Computed values

Q: What does r2SCAN meta-GGA give for rhombohedral TaNb3VN5 (R3m)?
A: The atomic volume is 10.3 Å³/atom.

Q: What does PET-OMat-S (machine-learned potential) give for rhombohedral Au2ClI (R-3m)?
A: The atomic volume is 24.6 Å³/atom.

Q: What does PBE+U give for monoclinic Ba2FeHg2F10 (C2/m)?
A: The atomic volume is 16.1 Å³/atom.

Task: estimate the DFT (PBEsol) result for monoclinic TaNb3Se8 (P2/m).
Answer: atomic volume 21.3 Å³/atom